First-principles data

Ag₈Cd [I4/mmm, No. 139]
functional: OFR2
remark: doubtful: it includes the strain energy of another functional's geometry
heat of formation: 0.0 eV/atom

V₂NbGa₂ [P4/mbm, No. 127]
functional: PET-OMat-S (machine-learned potential)
heat of formation: -0.2 eV/atom

InNbCN [P6̄m2, No. 187]
functional: vdW-DF3-opt2
heat of formation: 0.1 eV/atom

VNbCN [C2/m, No. 12]
functional: PBEsol
heat of formation: -0.9 eV/atom

Cs₃RbS₂ [P4̄m2, No. 115]
functional: HSE06
heat of formation: -1.1 eV/atom

Ga₄NAs₂Sb [R3m, No. 160]
functional: PBEsol
heat of formation: -0.1 eV/atom

RhIn₂ [Pnma, No. 62]
functional: PET-OMat-S (machine-learned potential)
remark: doubtful: it relaxed to a cell whose proportions differ from the given one's by over 8%
heat of formation: -0.3 eV/atom

beta-Ni₂P₂O₇
functional: r²SCAN
heat of formation: -2.0 eV/atom

Sc₂MnCuIn₄ [Amm2, No. 38]
functional: PBEsol
heat of formation: -0.2 eV/atom

HfZrTiWS₈ [P2/m, No. 10]
functional: r2SCAN+rVV10
heat of formation: -1.4 eV/atom

Ba₂PdAu₃Ga₄ [P4̄m2, No. 115]
functional: HSE06
heat of formation: -0.6 eV/atom

MnAg3 [Pm-3m]
functional: revTPSS
remark: not the ground state
heat of formation: 0.2 eV/atom

HfTiAg [P4/mmm]
functional: vdW-DF
remark: doubtful: it includes the strain energy of another functional's geometry
heat of formation: -0.1 eV/atom

Ba₂TeSe₂ [I4/mmm, No. 139]
functional: MACE-MPA-0 (machine-learned potential)
heat of formation: -1.6 eV/atom

Hf3Ta3In2 [I4mm]
functional: HSE06
heat of formation: -0.1 eV/atom

Y₂AsPO₆ [R3m, No. 160]
functional: vdW-DF2
remark: doubtful: it includes the strain energy of another functional's geometry
heat of formation: -2.6 eV/atom

MgCd₂Hg₂Se₅ [C2, No. 5]
functional: PET-MAD-S 1.6 (machine-learned potential)
heat of formation: -0.7 eV/atom

AuSbTe [C2/m, No. 12]
functional: PBEsol
heat of formation: -0.1 eV/atom

CuAu-I-type MnPt
functional: PBEsol
heat of formation: -0.4 eV/atom

TaCu [P21/m]
functional: PET-OMat-S (machine-learned potential)
heat of formation: 0.1 eV/atom

Mg2B3 [C2/m]
functional: rSCAN
remark: doubtful: the cell's symmetry or starting geometry may have kept it from a lower structure
heat of formation: 0.5 eV/atom

CuClI [P1], P1 order with 50% unlike pairs
functional: r²SCAN
remark: doubtful: it includes the strain energy of another functional's geometry
heat of formation: -0.5 eV/atom

Sb4Te3 [R-3m]
functional: LDA
heat of formation: -0.1 eV/atom

Mg₂RuIn [P6₃/mmc, No. 194]
functional: PET-OMAD-S (machine-learned potential)
heat of formation: 0.0 eV/atom

KAg₃ZnC₆N₆ [P312, No. 149]
functional: PBEsol
remark: doubtful: it relaxed to a cell whose proportions differ from the given one's by over 8%
heat of formation: 0.3 eV/atom

Au2AgIn [I4/mmm]
functional: optB86b-vdW
heat of formation: -0.1 eV/atom

HfZr₄Zn [P4/mmm, No. 123]
functional: PBEsol
heat of formation: -0.1 eV/atom

MoPd₂Cu [I4/mmm, No. 139]
functional: vdW-DF-C09
remark: doubtful: it includes the strain energy of another functional's geometry
heat of formation: 0.0 eV/atom

TiMoSe4 [Cmm2]
functional: vdW-DF-cx
remark: doubtful: it includes the strain energy of another functional's geometry
heat of formation: -0.8 eV/atom

Pt₂NiPdO₈ [P1̄, No. 2]
functional: r2SCAN+rVV10
heat of formation: -0.6 eV/atom

SnGeSe₂ [Fd3̄m, No. 227]
functional: optB88-vdW
remark: doubtful: it includes the strain energy of another functional's geometry
heat of formation: -0.4 eV/atom

LaSiO [R3̄m, No. 166]
functional: r²SCAN
heat of formation: -2.3 eV/atom